TaNbB$_4$ [P6/mmm, no. 191], superlattice with a 2 + 2 repeat
functional: PBEsol
electronic DOS in a window of about ±0.4 eV centered on the Fermi energy: 0.339 states/eV per atom
arithmetic mean of the Voigt and Reuss shear moduli: 213.2 GPa
modulus of elasticity (Hill average): 520.3 GPa
elastic modulus C$_{11}$: 619.0 GPa
elastic modulus C$_{12}$: 137.2 GPa
elastic modulus C$_{13}$: 205.8 GPa

TiAg3 [Pmmn]
functional: PBEsol
volume per atom: 16.4 Å³/atom

MgZrCo$_4$ [F-43m, no. 216]
functional: rVV10
volume per atom: 13.5 Å³/atom

AgAuIn$_2$ [Pmc2$_1$, no. 26], superlattice with a 1 + 1 repeat
functional: MS0
electronic DOS in a window of about ±0.4 eV centered on the Fermi energy: 0.310 states/eV per atom

NbMo2 [P-3m1]
functional: r2SCAN
electronic DOS in a window of about ±0.4 eV centered on the Fermi energy: 0.525 states/eV per atom

MnAl2Ga [P63/mmc]
functional: PET-OMat-S (machine-learned potential)
elastic modulus C$_{44}$: 50.93 GPa
highest phonon frequency at q = 0 for the cell used in the calculation: 334.4 1/cm
Poisson's ratio (Voigt–Reuss–Hill average): 0.319
polycrystalline longitudinal elastic wave velocity v$_l$: 5.660 km/s
isotropic aggregate V$_S$: 2.917 km/s
Debye temperature from elastic constants: 393.4 K

La$_2$AgAuO$_4$ [P-1, no. 2], superlattice with a 1 + 1 repeat
functional: SG4
volume per atom: 17.8 Å³/atom

FrZnAs [P-6m2]
functional: PBEsol
volume per atom: 30.6 Å³/atom

Mg$_3$ZnSe$_4$ [P-43m, no. 215]
functional: vdW-DF2
compression modulus: 44 GPa

B2 NdHg
functional: PBEsol
electronic DOS in a window of about ±0.4 eV centered on the Fermi energy: 3.504 states/eV per atom
spin polarisation near the Fermi level: 83.11 %
maximum local spin moment: 3.248 Bohr magnetons

HfCu$_3$ [Pm-3m, no. 221]
functional: PET-OMat-S (machine-learned potential)
ΔH$_f$: 0.10 eV/atom

TiNb$_2$ [Cmcm, no. 63]
functional: PET-OMat-S (machine-learned potential)
volume per atom: 17.9 Å³/atom

Sc$_2$HfZrN$_4$ [P4/mmm, no. 123], superlattice with a 2 + 2 repeat
functional: r2SCAN
ΔH$_f$: -2.17 eV/atom

TaMo$_2$ [Fd-3m, no. 227]
functional: r2SCAN
electronic DOS in a window of about ±0.4 eV centered on the Fermi energy: 0.899 states/eV per atom

HfNbPt$_2$Si$_2$ [Pmn2$_1$, no. 31]
functional: PET-MAD-S 1.6 (machine-learned potential)
volume per atom: 15.6 Å³/atom

alpha-AgGaO2 [R-3m]
functional: vdW-DF2
remark: doubtful
m$_h$* (harmonic average over directions): 0.720 m0

Li$_2$LaYCu$_4$P$_4$ [P-3m1, no. 164], superlattice with a 1 + 1 repeat
functional: AM05
ΔH$_f$: -0.84 eV/atom

AlGaSe$_3$ [Pmm2, no. 25], superlattice with a 1 + 1 repeat
functional: r2SCAN+D4
ΔH$_f$: -0.84 eV/atom

CaLaSe$_2$ [P4/mmm, no. 123]
functional: HSE06
volume per atom: 27.3 Å³/atom

VRuCoPt [Pmmm, no. 47]
functional: PBEsol
ΔH$_f$: -0.31 eV/atom

Ni$_3$GaTe$_2$, 2D slab, 180°-twisted bilayer, Te-on-Ga stacking
functional: HISS
theoretical E$_{gap}$: 0.00 eV

ZrTaSiGe$_3$ [Pmm2, no. 25], superlattice with a 1 + 1 repeat
functional: SCAN
remark: doubtful: it includes the strain energy of another functional's geometry
ΔH$_f$: -0.31 eV/atom

TiIrRhZn [F-43m]
functional: PET-OMat-S (machine-learned potential)
volume per atom: 14.3 Å³/atom

Ta2Ti2WRu3 [P4/mmm], 4 + 4 superlattice
functional: r2SCAN
electronic DOS in a window of about ±0.4 eV centered on the Fermi energy: 0.602 states/eV per atom

germanium diselenide (GeSe$_2$) [I-42d, no. 122]
functional: PET-MAD-S 1.6 (machine-learned potential)
compression modulus: 21 GPa

tetragonal LaYZn₂As₂O₂ [P4mm], 1/1 superlattice
functional: r2SCAN+rVV10
volume per atom: 17.9 Å³/atom

Zr$_3$CuAuIn [P4/mmm, no. 123], superlattice with a 1 + 1 repeat
functional: PET-MAD-S 1.6 (machine-learned potential)
arithmetic mean of the Voigt and Reuss shear moduli: 32.28 GPa
modulus of elasticity (Hill average): 87.20 GPa
elastic modulus C$_{11}$: 130.8 GPa
elastic modulus C$_{12}$: 71.15 GPa
elastic modulus C$_{13}$: 86.50 GPa
elastic modulus C$_{33}$: 127.3 GPa

Ga$_2$AsP [Pca2$_1$, no. 29], superlattice with a 2 + 2 repeat
functional: HSE06
conduction-band effective mass: 0.17 m0

Co2GaGe [Fm-3m]
functional: LDA
electronic DOS in a window of about ±0.4 eV centered on the Fermi energy: 0.634 states/eV per atom
spin polarisation near the Fermi level: 0.88 %
maximum local spin moment: 0.573 Bohr magnetons

NaTbSe$_2$ [R-3m, no. 166]
functional: PBEsol
volume per atom: 25.2 Å³/atom

PtRhCo$_8$ [P4/m, no. 83], superlattice with a 1 + 1 repeat
functional: PBEsol
ΔH$_f$: 0.02 eV/atom

Sc$_2$AgCu [Cmcm, no. 63]
functional: r2SCAN
electronic DOS in a window of about ±0.4 eV centered on the Fermi energy: 0.746 states/eV per atom